DFT results

r²SCAN+rVV10 on r²SCAN geometries predicts that the recoil ejection of F from the surface of initially clean Mo(100) surface with F at a coverage of 7.6 × 10¹⁴ cm⁻² (T = 0 K, cell area A = 0.79 nm², outward recoil ⊥ surface, F bound to 2 substrate Mo atoms, height −0.01 Å relative to the topmost atom) (remark: the same calculation in r2SCAN missed its lab check on differences between elements' cohesive energies) has a frozen-geometry removal energy E_rem of neutral F of 5.67 eV.
DFT (r2SCAN) predicts that the recoil ejection of O from the surface of bare rutile SnO2 (110) slab (1.29 nm² cell at 0 K, topmost O with 2 O-Sn bonds to the surface, kick at 25° from the outward normal and a random open azimuth) (remark: not checked against measurements; not converged with the k-mesh) has a frozen-geometry removal energy E_rem of neutral O of 5.53 eV.